Computed values

quartz (SiO2) (space group P3221), aluminum at the silicon position adjacent to zirconium at the silicon position, spin magnetic moments of 2 and 1 μB in charge states +1 and 0, respectively, metastable in charge state +1 by HISS (remark: the same atoms are lower as another defect) → mass-weighted displacement ΔQ between the charge states (+1/0) 3.77 amu^½ Å, largest displacement of an atom between the charge states (+1/0) 0.43 Å
diffusion of the pair of substitutional Si and a vacancy on Ti sites along the Σ13 (510)[001] symmetric tilt grain boundary in rock-salt TiN by PBEsol (remark: not checked against measurements; not relaxed in its magnetic state) → segregation energy from the same defect in bulk TiN (negative if bound) -1.20 eV